Simulation summary

r²SCAN+rVV10 run on otherwise H-terminated Si(110), band of the rock of SiH3 bonded to Ge (2 modes per cell) at the reacting site after the step SiH4(g) → SiH3* + H* (at two bonded surface atoms (bare Ge and bare Ge)), 1.3 nm² cell (remark: the product may have lower forms) finished: intensity-weighted band center in the harmonic approximation = 519 1/cm, harmonic vibrational frequency upon H-to-D isotopic substitution = 386 1/cm